{"formula": "Ti₄IrPt", "sg": "P4/mmm, #123", "xc": "hybrid DFT (HSE06)", "density of states within about 0.2 eV of the Fermi energy [states/eV per atom]": 0.397, "shear modulus (VRH average) [GPa]": 97.90, "Young's modulus (Voigt–Reuss–Hill average) [GPa]": 251.0, "second-order elastic constant C11 [GPa]": 323.9, "second-order elastic constant C12 [GPa]": 127.2, "second-order elastic constant C13 [GPa]": 148.3}
{"formula": "Ca₂Pd₄SiGeAs₂", "sg": "Amm2, #38", "xc": "PET-MAD-S 1.6 (machine-learned potential)", "formation energy per atom [eV atom⁻¹]": -0.82}